Calculated properties

Compound & System & Method & Remark & Segregation energy from the film's middle (negative if favorable) [eV per Nd] \\
\hline
T-phase (P42/nmc) HfO$_{2}$ (101) film with 6 layers of metal ions and vacuum on both sides & indexed on a 3.6 × 3.6 × 5.2 Å cell, bare, doped with 2 Nd for Hf and 1 O vacancy per 45 Å² cell, dopants in the second cation layer & r2SCAN+rVV10 & this method missed its lab check; the doped film is only metastable; includes the doped film's leaving its phase with the dopants in the middle & 0.09 \\